Simulation summary

- monoclinic HfO2 in P21/c, S on O's site next to interstitial O, charge -2, on the O site with 3 Hf at 2.04 to 2.14 Å, atom: S with 5 Hf at 2.40 to 3.07 Å and 9 O at 2.60 to 3.01 Å, part of the defect: r²SCAN ground-state Bader charge of S -1.10 e
- α-cristobalite SiO2(101) with 4.9 single silanols per nm², S atom (in CH3O3S; bonded to 3 O and C) of the adsorbed product of the step OH* + MeSO3H → O3SMe* + H2O, coverage 0.61 per nm²: r²SCAN on r²SCAN+rVV10 geometries (remark: the product may have lower forms) Bader charge on S in the ground state 3.16 e, atoms-in-molecules (AIM) charge on S with the core vacancy present and its charge counted 2.37 e, change in adsorbate Bader electron population from the ground state to the core-hole state (overestimates electron transfer) 0.11
- zinc oxide (ZnO) in P6_3mc, substitutional S on the O site at the (10-10) IDB*, in the q = 0 charge state: r²SCAN Q_Bader(S), site nearest the fault plane -1.02 e, nearest-neighbour distance of S at the site closest to the fault plane 2.228 Å, QTAIM charge of S at a site remote from the fault -1.00 e, nearest-neighbor distance of S far from the fault 2.237 Å, V_rel (far from the fault) 11.9 Å³
- diamond-cubic germanium, S–vacancy pair, at the measured lattice, charge -2, atom: S with 3 Ge at 2.41 to 2.42 Å, part of the defect: r²SCAN ground-state Bader charge of S -0.75 e
- bare Rh(111) slab, S atom (bonded to O and 2 Cl, and to Rh of the surface) of intact adsorbed SOCl2, surface coverage 1.01 nm⁻²: r²SCAN on r²SCAN+rVV10 geometries (remark: at best metastable, as a reacted form is lower) Bader charge on S in the ground state 1.38 e, atoms-in-molecules (AIM) charge on S with the core vacancy present and its charge counted 0.91 e, change in adsorbate Bader electron population from the ground state to the core-hole state (overestimates electron transfer) 1.13
- gallium nitride (GaN) in P6_3mc, S replacing N at the I_1 fault, (0001) plane,, in the q = +1 charge state: r²SCAN Q_Bader(S), site nearest the fault plane -1.05 e, nearest-neighbour distance of S at the site closest to the fault plane 2.251 Å, QTAIM charge of S at a site remote from the fault -1.06 e, nearest-neighbor distance of S far from the fault 2.25 Å
- Co in P63/mmc, cleavage through a sheet of S on Co sites in the (0001) plane, 4.78 S per nm² or 1 per 4 primitive cells of the plane, neutral cell, cut between atomic planes 1.98 Å apart, with S on the relaxed surface after cleaving: GGA-PBEsol net Bader charge of sulfur -0.58 e, minimum S-Co distance 2.175 Å, z(S) − z(topmost host atom) 1.26 Å, local magnetic moment on S 0.02 Bohr magnetons
- bare Cu(111), S atom (in C2H5S; bonded to C, and to 2 Cu of the surface) of the adsorbed product of the step EtSH → SEt* + H* (EtSH dissociates at a bond to H), coverage 1.14 per nm²: r²SCAN on r²SCAN+rVV10 geometries (remark: the product may have lower forms) Bader charge on S in the ground state -0.40 e, atoms-in-molecules (AIM) charge on S with the core vacancy present and its charge counted -0.32 e, change in adsorbate Bader electron population from the ground state to the core-hole state (overestimates electron transfer) 0.70
- 2H-tungsten disulfide, Ti replacing W, 2H polytype, experimental lattice constants, charge state -2: r²SCAN S Bader charge (mean of 6 atoms, 2.4 Å from defect centre) -0.78 e, W Bader charge (mean of 6 atoms, 3.2 Å from defect centre) 1.32 e, S Bader charge (mean of 3 atoms, 4.0 Å from defect centre) -0.71 e
- clean (0001) surface of β-Si3N4, S atom (in SH; bonded to H, and to Si of the surface; donating an H bond to N) of reacted H2S (split into SH (on Si) and H (on N)), surface coverage 0.67 nm⁻²: r²SCAN on r²SCAN+rVV10 geometries (remark: the surface is metastable, as it has a lower form; other products may be lower) Bader charge on S in the ground state -0.87 e, atoms-in-molecules (AIM) charge on S with the core vacancy present and its charge counted -0.48 e, change in adsorbate Bader electron population from the ground state to the core-hole state (overestimates electron transfer) 0.34
- TiAl in P4/mmm, interstitial S, most stable site, S next to 4 Ti and 2 Al: r²SCAN (remark: run without spin, though r2SCAN would give the crystal moments) net Bader charge of sulfur -2.11 e, S Bader volume 19.8 Å³
- 2H-MoS2 in P63/mmc, Ti on Mo's site, 2H polytype, at the measured lattice, charge -2, atom: S with 1 Ti at 2.40 Å and 2 Mo at 2.41 Å, 2.4 Å from the defect: r²SCAN ground-state Bader charge of S -0.74 e, Δq_Bader(S) relative to the pristine bulk -0.12 e
- monoclinic gallium oxide, S replacing O paired with an O interstitial, charge 0, on the O site with 3 Ga at 1.84 to 1.94 Å, atom: S with 1 O at 1.55 Å and 3 Ga at 2.25 to 2.30 Å, part of the defect: r²SCAN ground-state Bader charge of S 0.20 e
- H–Si(100)(2×1) with one Si–H bond per dimer atom, S atom (in O2S; bonded to 2 O, and to Si of the surface) of reacted SO2 (inserted into a surface Si-Si bond), surface coverage 0.85 nm⁻²: r²SCAN on r²SCAN+rVV10 geometries (remark: other products may be lower) Bader charge on S in the ground state 1.28 e
- gaseous hydrogen sulfide (H2S), S atom (bonded to 2 H), one molecule in free space: r²SCAN on r²SCAN+rVV10 geometries Bader charge on S in the ground state 0.07 e, atoms-in-molecules (AIM) charge on S with the core vacancy present and its charge counted 0.08 e
- amorphous Al2O3 with 7.2 OH per nm², S atom (in a molecule with no bond to the surface; bonded to 3 F) of intact adsorbed SF4, coverage 0.90 per nm²: r²SCAN on r²SCAN+rVV10 geometries (remark: one small patch, and a learned potential made the glass; the surface is metastable, as it has a lower form; partly dissociated, with a bond stretched by over 18%; at best metastable, as a reacted form is lower) Bader charge on S in the ground state 2.67 e
- bare, unpassivated (110) RuAl, S atom (bonded to 2 O, and to 2 Ru of the surface) of intact adsorbed SO2, surface coverage 1.00 nm⁻²: r²SCAN on r²SCAN+rVV10 geometries Bader charge on S in the ground state 1.63 e, atoms-in-molecules (AIM) charge on S with the core vacancy present and its charge counted 1.08 e, change in adsorbate Bader electron population from the ground state to the core-hole state (overestimates electron transfer) 0.97
- bare Mo(110) slab, S atom (in C4H4S; bonded to C, and to 2 Mo of the surface) of reacted thiophene (rearranged), surface coverage 0.89 nm⁻²: r²SCAN on r²SCAN+rVV10 geometries (remark: other products may be lower) Bader charge on S in the ground state -0.41 e, atoms-in-molecules (AIM) charge on S with the core vacancy present and its charge counted -0.39 e, change in adsorbate Bader electron population from the ground state to the core-hole state (overestimates electron transfer) 0.82
- bare Ir(111) slab, S atom (bonded to C) of intact adsorbed COS, surface coverage 0.98 nm⁻²: r²SCAN on r²SCAN+rVV10 geometries (remark: at best metastable, as a reacted form is lower) Bader charge on S in the ground state 0.23 e, atoms-in-molecules (AIM) charge on S with the core vacancy present and its charge counted -0.07 e, change in adsorbate Bader electron population from the ground state to the core-hole state (overestimates electron transfer) 0.85
- carbon (C) in Fd-3m, sulfur replacing carbon at the intrinsic stacking fault on the (111) plane, in the q = 0 charge state: r²SCAN (VASP) Q_Bader(S), site nearest the fault plane 0.5 e, minimum S–C separation for the site nearest the fault plane 1.647 Å, distance of the S atom from its nominal position when occupying the site nearest the fault plane 0.35 Å, QTAIM charge of S at a site remote from the fault 0.6 e, shortest S–C bond length far from the fault 1.720 Å, distance of the S atom from its ideal site in the bulk-like region far from the fault 0.21 Å
- (2×2)-O/Ru(0001) (0.25 ML, hcp hollow), S atom (bonded to H and C, and to Ru of the surface; donating an H bond to O) of intact adsorbed PhSH, surface coverage 0.99 nm⁻²: r²SCAN on r²SCAN+rVV10 geometries (remark: at best metastable, as a reacted form is lower) Bader charge on S in the ground state 0.07 e, atoms-in-molecules (AIM) charge on S with the core vacancy present and its charge counted -0.12 e, change in adsorbate Bader electron population from the ground state to the core-hole state (overestimates electron transfer) 0.63
- gaseous sulfur dioxide (SO2), S atom (bonded to 2 O), one molecule in free space: r²SCAN on r²SCAN+rVV10 geometries Bader charge on S in the ground state 2.36 e, atoms-in-molecules (AIM) charge on S with the core vacancy present and its charge counted 2.26 e
- ZnSe in F-43m, S on Se's site at the coherent twin boundary on (111), a rotation twin, charge 0: r²SCAN Q_Bader(S), site nearest the fault plane -0.97 e, nearest-neighbour distance of S at the site closest to the fault plane 2.364 Å, QTAIM charge of S at a site remote from the fault -0.96 e, nearest-neighbor distance of S far from the fault 2.362 Å, V_rel (far from the fault) -6.8 Å³